Computed values

We ran MVS on a neutral Zn vacancy (8-fold site) in Ca2Zn3Ga4Sn (P-4m2) (30-atom cell) and found that its density of states within about 0.4 eV of the Fermi level is 0.223 states/eV per atom.

We ran r2SCAN+D3(BJ) on neutral antisite rhodium on the platinum sublattice (Rh<sub>Pt</sub>) in YRhPtSi<sub>2</sub> (I-4m2) (25-atom supercell) and found that its density of states within about 0.4 eV of the Fermi level is 0.458 states/eV per atom.